r2SCAN+U predicts that Co2(OH)3Br in C2/m (at 300 K) has a frequency at 50% cumulative lattice thermal conductivity of 58 cm-1 and a frequency at 90% cumulative lattice thermal conductivity of 115 cm-1.
r²SCAN gives RuLi4H6 in R-3c, No. 167 (evaluated at temperature T = 300 K) a frequency at 50% cumulative lattice thermal conductivity of 76 cm-1 and a frequency at 90% cumulative lattice thermal conductivity of 148 cm-1.
r²SCAN gives ZrCrCuS4 in Cm, No. 8 (evaluated at temperature T = 300 K) a frequency at 50% cumulative lattice thermal conductivity of 37 cm-1 and a frequency at 90% cumulative lattice thermal conductivity of 133 cm-1.
r²SCAN predicts that marcasite-type nickel diselenide in Pnnm, No. 58 (evaluated at temperature T = 600 K) has a frequency at 50% cumulative lattice thermal conductivity of 82 cm-1 and a frequency at 90% cumulative lattice thermal conductivity of 140 cm-1.
r²SCAN predicts that Cm6HfO12 in R-3, No. 148 (evaluated at temperature T = 600 K) has a frequency at 50% cumulative lattice thermal conductivity of 41 cm-1 and a frequency at 90% cumulative lattice thermal conductivity of 108 cm-1.
r²SCAN predicts that CaIn2O4 in Fd-3m (at 600 K) has a frequency at 50% cumulative lattice thermal conductivity of 50 cm-1 and a frequency at 90% cumulative lattice thermal conductivity of 136 cm-1.
r²SCAN predicts that LuYO2(O2) in Cm (at 300 K) has a frequency at 50% cumulative lattice thermal conductivity of 75 cm-1 and a frequency at 90% cumulative lattice thermal conductivity of 184 cm-1.
r²SCAN predicts that Ba2CuIrO6 in I4/m (at 300 K) has a frequency at 50% cumulative lattice thermal conductivity of 57 cm-1 and a frequency at 90% cumulative lattice thermal conductivity of 158 cm-1.
r²SCAN gives RbYO2 in R-3m (at 300 K) a frequency at 50% cumulative lattice thermal conductivity of 96 cm-1 and a frequency at 90% cumulative lattice thermal conductivity of 221 cm-1.
r2SCAN+rVV10 predicts that BaSe2S in P-421m (at 300 K) has a frequency at 50% cumulative lattice thermal conductivity of 39 cm-1 and a frequency at 90% cumulative lattice thermal conductivity of 81 cm-1.
r²SCAN gives TaN in I41md (at 300 K) a frequency at 50% cumulative lattice thermal conductivity of 168 cm-1 and a frequency at 90% cumulative lattice thermal conductivity of 212 cm-1.
r²SCAN predicts that GaMn5Se8 in F-43m, No. 216 (evaluated at temperature T = 300 K) has a frequency at 50% cumulative lattice thermal conductivity of 39 cm-1 and a frequency at 90% cumulative lattice thermal conductivity of 93 cm-1.
r²SCAN gives GaCaLiN2 in P21/c, No. 14 (evaluated at temperature T = 600 K) a frequency at 50% cumulative lattice thermal conductivity of 81 cm-1 and a frequency at 90% cumulative lattice thermal conductivity of 196 cm-1.
r2SCAN+U gives NiTi3V2P6O24 in R3, No. 146 (evaluated at temperature T = 300 K) a frequency at 50% cumulative lattice thermal conductivity of 60 cm-1 and a frequency at 90% cumulative lattice thermal conductivity of 166 cm-1.
r²SCAN gives B-V2O5 in C2/c (at 600 K) a frequency at 50% cumulative lattice thermal conductivity of 105 cm-1 and a frequency at 90% cumulative lattice thermal conductivity of 421 cm-1.
r2SCAN+rVV10 gives YLaBa3S6 in R-3c, No. 167 (evaluated at temperature T = 600 K) a frequency at 50% cumulative lattice thermal conductivity of 37 cm-1 and a frequency at 90% cumulative lattice thermal conductivity of 135 cm-1.
r2SCAN+rVV10 gives ScNaCs2P2 in Ibam, No. 72 (evaluated at temperature T = 600 K) a frequency at 50% cumulative lattice thermal conductivity of 40 cm-1 and a frequency at 90% cumulative lattice thermal conductivity of 169 cm-1.
r²SCAN predicts that HfGd2O5 in C2/c, No. 15 (evaluated at temperature T = 300 K) has a frequency at 50% cumulative lattice thermal conductivity of 65 cm-1 and a frequency at 90% cumulative lattice thermal conductivity of 255 cm-1.
r²SCAN predicts that InGaN2 in Pmc21 (at 300 K) has a frequency at 50% cumulative lattice thermal conductivity of 80 cm-1 and a frequency at 90% cumulative lattice thermal conductivity of 187 cm-1.
r²SCAN predicts that Al2Fe3Si3 in P-1, No. 2 (evaluated at temperature T = 300 K) has a frequency at 50% cumulative lattice thermal conductivity of 96 cm-1 and a frequency at 90% cumulative lattice thermal conductivity of 252 cm-1.
r2SCAN+rVV10 gives NbOF3 in Cmcm (at 300 K) a frequency at 50% cumulative lattice thermal conductivity of 94 cm-1 and a frequency at 90% cumulative lattice thermal conductivity of 372 cm-1.
r2SCAN+rVV10 predicts that SnGa2MgAs4 in I-42m, No. 121 (evaluated at temperature T = 600 K) has a frequency at 50% cumulative lattice thermal conductivity of 42 cm-1 and a frequency at 90% cumulative lattice thermal conductivity of 107 cm-1.
r²SCAN gives NiBaC2 in Amm2, No. 38 (evaluated at temperature T = 300 K) a frequency at 50% cumulative lattice thermal conductivity of 70 cm-1 and a frequency at 90% cumulative lattice thermal conductivity of 179 cm-1.
r2SCAN+rVV10 gives BiCa3N in P63/mmc, No. 194 (evaluated at temperature T = 600 K) a frequency at 50% cumulative lattice thermal conductivity of 80 cm-1 and a frequency at 90% cumulative lattice thermal conductivity of 248 cm-1.